Computed values

[r²SCAN+rVV10] hexagonal AgRuF7 (P63mc): magnetic moment = 0.0 μB/atom
[r²SCAN+U] spodiosite-type Ca2CrO4Cl (remark: the magnetic order is undecided): magnetic moment = 0.1 μB/atom
[r2SCAN] NbGaSb (P4/nmm): B0 = 126 GPa
[r²SCAN+U] tetragonal KCoO2 (I-42d): volumetric mass density = 3.65 g/cm3, E_hull (compound itself excluded from the hull) = 18 meV per atom [experiment: KCoO2 (tetragonal, P4/nmm): density = 3.65 g/cm³ (powder, directly measured, not X-ray density)]
[r²SCAN+U] monoclinic RbFe2F7 (Cm): cell volume per atom = 13 Å³/atom
[r2SCAN] orthorhombic Cs2AgAuF8 (Fmmm): magnetic moment = 0.0 μB/atom
[r2SCAN] tetragonal YAsS (P4/nmm): cell volume per atom = 21 Å³/atom
[r2SCAN] Heusler LiRhGa2: E_form = -0.6 eV per atom